Computed values

r2SCAN on r2SCAN+rVV10 geometries run on Ir(111) (clean surface), surface Ir atom (bonded to 9 Ir, and to Cl and Nb of the adsorbate; 0.1 Å above the adsorbate-free surface's top heavy atom; one of 2 alike) beside intact adsorbed NbCl5, at a coverage of 0.98/nm² finished: net Bader charge of the iridium atom in the ground state = -0.02 e, Bader charge on Ir in the core-hole state, including the charge of the hole = -0.16 e